Calculated properties

## zinc blende gallium phosphide (F-43m), Sb_Ga defect, charge -1, spin 1/2, about C3v symmetry, nucleus: Sb with 3 P at 2.59 Å, part of the defect and with the most spin
DFT-HSE06 results
remark: the isotropic part lacks core polarization
isotropic ¹²¹Sb hyperfine coupling constant: 2579 MHz
axial component (A∥ − A_iso)/2 of the antimony-121 hyperfine tensor: 260 MHz

## cubic yttrium oxide, Sb_Y defect, charge +1, spin 1/2, on the Y site with 6 O at a mean 2.28 Å, about C3 symmetry, nucleus: Sb with 6 O at 2.12 to 2.22 Å, part of the defect and with the most spin
r2SCAN on HSE06 geometries results
remark: this charge is never the stable one; the isotropic part lacks core polarization; in a test radical the isotropic part was over 25% off the all-electron value
isotropic ¹²¹Sb hyperfine coupling constant: 15531 MHz
axial component (A∥ − A_iso)/2 of the antimony-121 hyperfine tensor: 23.2 MHz